Calculated properties

vacancy-ordered double perovskite Cs₂TeI₆, (111) face, 13.4 Å thick film | HSE06@PBE | ionisation energy 6.06 eV
tetragonal MnNbO₄ in #119, (100) face, 7.9 Å thick film | DFT-PBE | ionisation energy 5.73 eV
chalcopyrite CuGaSe₂, (110) face, 5.9 Å thick film | DFT-r2SCAN | ionisation energy 5.48 eV
rhombohedral Ga₂NAs in #160, (11-20) face, 3.6 Å thick film | DFT-PBE | ionisation energy 5.44 eV
monoclinic SiO₂ in #9, (010) face, 13.2 Å thick film | DFT-PBE | ionisation energy 6.53 eV; vs lab value: SiO2 (amorphous): ionisation energy 9.4 eV
Y2Bi2Se3Te3 in Cm, sheet, 2 layers | r2SCAN+rVV10 (remark: doubtful) | ionisation energy 3.85 eV
NiAs-type MgTe in P63/mmc, (10-10) surface, 7.3 Å film | HSEsol | ionisation energy 6.17 eV
rhombohedral MgGeN₂ in #166, (11-20) face, 5.9 Å thick film | DFT-PBEsol | ionisation energy 4.55 eV
orthorhombic ZnGeN₂ in #33, (100) face, 10.9 Å thick film | DFT-PBE | ionisation energy 5.52 eV
orthorhombic ordered W₀.₅Mo₀.₅S₀.₅Te₁.₅ in #26, 2D sheet, 2-layer | MS2 (remark: doubtful) | ionisation energy 4.39 eV
monoclinic ordered W₀.₅Mo₀.₅O₂Br₂ in #6, 2D sheet, 2-layer | optB88-vdW | ionisation energy 6.90 eV
BiSbSe2Te in C2/m, sheet, 1 layer | PBE+D3(BJ) | ionisation energy 5.59 eV
ZnSiPAs, (11-20) thin film, slab thickness of about 8 Å, indexed in the ordered cell, As atoms nearest the surface replaced with Bi | DFT-PBE | ionisation energy 4.13 eV
PtPBr in P3m1, sheet, 5 layers | PBE+D3(BJ) (remark: doubtful) | ionisation energy 4.95 eV
Al2NP in P3m1, (11-20) surface, 7.0 Å film | DFT (LDA) | ionisation energy 5.40 eV
antifluorite K₂S, (111) face, 4.3 Å thick film | LAK | ionisation energy 3.31 eV